First-principles data

crystal; space group; system; method; remark; result; measured
AgCo2Cu6Ni6; Fmm2; -; MACE-MPA-0 (machine-learned potential); -; bulk modulus B0 158 GPa; -
Rh2BiPS2; P21; -; PBE0; doubtful: it includes the strain energy of another functional's geometry; alloy formation enthalpy from the P213 parent compounds RhBiS and RhPS 113.8 meV/atom; -
Ge2Si2TaW(1 1 0) surface; P4/mmm; 6.9 Å thick; hybrid DFT (HSE06); -; computed band-gap energy 0.00 eV; -
Mg4Au3Cu; R-3m; (11-20) surface, 4.6 Å film; DFT (r2SCAN); -; surface formation energy 0.93 J/m²; -
LiSe2TlZn; C2/m; neutral Tl_Zn, 30 atoms per supercell; hybrid DFT (HSE06); -; "computed widest gap in the density of states around EF 1.001 eV; computed highest occupied to lowest unoccupied eigenvalue gap 0.000 eV"; -
ordered TaTe0.75S1.25; Pm; -; OFR2; doubtful: it includes the strain energy of another functional's geometry; alloy formation enthalpy from the R3m parent compounds TaS2 and TaTe2 7.477 meV/atom; -
ordered In0.125Ga0.625Al0.25N; P-4m2; P_N (next to 1 Al and 3 Ga), 1-in-16 replacement; hybrid DFT (HSE06); -; "computed widest gap in the density of states around EF 2.359 eV; computed highest occupied to lowest unoccupied eigenvalue gap 2.359 eV"; -
ordered GaP0.6As0.4; C2; -; HSE06@PBE; -; computed direct band gap 2.094 eV; GaP0.6As0.4 (alloy, F-43m): smallest direct gap = 2.16 eV (polycrystal, 1e+17 carriers per cm³, 300 K, electroreflectance)
SrPt3P; C2/m; Al substituting for Pt (12-fold site), 1 in 18; BEEF-vdW; -; DOS near EF (about ±0.4 eV) 0.394 states/eV per atom; -
ordered Mo1.5W0.5OsTe4; P1; -; mBEEF; doubtful: it includes the strain energy of another functional's geometry; alloy formation enthalpy from the P-1 parent compounds Mo2OsTe4 and W2OsTe4 -2.031 meV/atom; -
Pd4Sb4Sr3; Immm; neutral Sr_i, 33-site supercell, all Δμ = 0 relative to the elemental phases; hybrid DFT (HSE06); doubtful: it includes the strain energy of another functional's geometry; ΔEf 1.12 eV; -
HfZr2Fe; Cmc21; -; DFT (r2SCAN); -; "DOS near EF (about ±0.4 eV) 1.141 states/eV per atom; alloy formation enthalpy from the Cmcm parent compounds Zr3Fe and Hf3Fe -1.066 meV/atom"; -
Al5In(1 1 0) surface; P4/mmm; 10.4 Å thick; HSE03; doubtful: it includes the strain energy of another functional's geometry; surface formation energy 0.64 J/m²; -
Ge4LaNi2Y(1 1 0) surface; Amm2; 5.9 Å thick; hybrid DFT (HSE06); doubtful: it includes the strain energy of another functional's geometry; surface formation energy 1.20 J/m²; -
CaCuScSe3; P21/m; -; hybrid DFT (HSE06); -; "computed widest gap in the density of states around EF 1.275 eV; computed highest occupied to lowest unoccupied eigenvalue gap 1.275 eV"; -
YFe2Ge2; I4/mmm; -; hybrid DFT (HSE06); -; "DOS near EF (about ±0.4 eV) 0.302 states/eV per atom; spin polarization near EF -5.38 %; largest atomic spin magnetic moment 1.376 Bohr magnetons"; -